First-principles data

monoclinic Ga3Al5As8 (space group Cm, No. 8), +2.25% strain along the [001] axis, no transverse cell relaxation by DFT (PBEsol) → calculated smallest direct gap 0.791 eV
Y2SiCrO8 (space group I-4), on the lattice of Y2SiMoO8 by optB86b-vdW+U → calculated smallest direct gap 1.228 eV
monoclinic La2ZnPtO6 (space group C2/m, No. 12) by GW (G0W0 from PBE) → calculated smallest direct gap 3.119 eV
tetragonal Ba2SeH2 (space group I4/mmm, No. 139), +1.6% strain along the [100] axis, no transverse cell relaxation by HSE06 hybrid DFT → calculated smallest direct gap 2.942 eV, energy relative to the unstrained cell 1.380 meV/atom, uniaxial stress, positive in tension 1.246 GPa
Cs2ZrClBr5 (space group I4mm) by HSE06 hybrid DFT → calculated smallest direct gap 3.951 eV
orthorhombic Na2SnTe3 (space group Cmc2_1, No. 36), same cell size and shape as Ag2SnTe3 by DFT (PBEsol) → calculated smallest direct gap 0.375 eV
orthorhombic In4GaScAs6 (space group Pmm2, No. 25) by rSCAN → calculated smallest direct gap 0.682 eV
monoclinic Ge2SeTe (space group P2_1/m, No. 11), +1.12% shear deformation between [100] and [010] by HSE06@PBE (remark: doubtful: the k-points may have missed a band edge, or a crossing of bands) → calculated smallest direct gap 0.489 eV
stannite-type Cu2ZnSiTe4, (001) in-plane biaxial strain of +1.6% by M06-HF → calculated smallest direct gap 5.878 eV; vs experiment: unstrained Cu2ZnSiTe4 (tetragonal, I-42m): band gap = 1.47 eV
hexagonal SnSSe (space group P6_3mc, No. 186), (0001) in-plane biaxial strain of +2% by GW (G0W0 from PBE) → calculated smallest direct gap 1.634 eV
Ruddlesden-Popper Ba2ZrO4 (space group I4/mmm), +3% shear strain between [001] and [100] by vdW-DF2 → calculated smallest direct gap 3.310 eV
InGa2Al3N6 (space group P3m1), -2.25% biaxial strain in the (0001) plane by PBEsol+D3(BJ) → calculated smallest direct gap 0.990 eV
monoclinic AlGa3Te3Se (space group Cm, No. 8), (001) in-plane biaxial strain of -0.5% by PBE0 → calculated smallest direct gap 2.247 eV
tetragonal Sr2STe (space group P4/nmm, No. 129) by HSE06 hybrid DFT → calculated smallest direct gap 2.792 eV, hole mass (harmonic mean over directions) 0.634 m_e
triclinic C7H7NO3S (space group P-1, No. 2), pressure: 2 GPa by HSE06+D3(BJ) → calculated smallest direct gap 2.914 eV
tetragonal AgAlSiTe4 (space group I-4, No. 82), uniaxial strain ∥ [001]: +1.6% by WC → calculated smallest direct gap 1.532 eV